Task: estimate the DFT (PBEsol) result for K4OBrI [I4mm].
Answer: ΔE_f -1.47 eV/atom

Task: estimate the DFT-LDA result for Ga2Al4P3As3 [No. 156] (remark: doubtful: it includes the strain energy of another functional's geometry).
Answer: ΔE_f -0.47 eV/atom

Task: estimate the DFT-LDA result for LuSbSe [No. 139].
Answer: ΔE_f -1.21 eV/atom

Q: What does r²SCAN+SOC give for ordered Ta1.5Nb1.5Ru [No. 107]?
A: The ΔE_f is -0.26 eV/atom.

Task: estimate the WC result for MgCdGe2P3As [No. 1].
Answer: ΔE_f -0.19 eV/atom

Q: What does r²SCAN+rVV10 give for TaNi5 [No. 65]?
A: The ΔE_f is -0.20 eV/atom.

Q: What does WC give for gallium vanadate [No. 12]?
A: The ΔE_f is -2.21 eV/atom.

Q: What does SOGGA give for Sn5SSe3Te [No. 107]?
A: The ΔE_f is -0.39 eV/atom.

Task: estimate the DFT (PBEsol) result for Rb2CsKAg4Te4 [No. 12].
Answer: ΔE_f -0.61 eV/atom

Task: estimate the SCAN result for Sc2CuSi2 [No. 127].
Answer: ΔE_f -0.70 eV/atom

Q: What does PET-OMat-S+D3(BJ) (machine-learned potential) give for CdZn2Se2Te [No. 156]?
A: The ΔE_f is -0.48 eV/atom.

Task: estimate the DFT (PBEsol) result for W3Ta [R-3m].
Answer: ΔE_f -0.09 eV/atom

Task: estimate the DFT-LDA result for Zr3SSe3Te2 [No. 156].
Answer: ΔE_f -1.25 eV/atom

Q: What does AM05 give for Al7P2As3Sb2 [No. 160] (remark: doubtful: it includes the strain energy of another functional's geometry)?
A: The ΔE_f is -0.30 eV/atom.

Q: What does DFT (PBEsol) give for Ca3BAsO3 [No. 194]?
A: The ΔE_f is -2.44 eV/atom.

Q: What does DFT (PBEsol) give for PtNiCuAl3 [No. 156]?
A: The ΔE_f is -0.65 eV/atom.